Calculated properties

We ran HSE06@PBE on the (110) surface of SrMgSe2 (P4/mmm) (11.8 Å film) and found that its theoretical lowest direct band-gap energy E$_{dir}$ is 2.015 eV.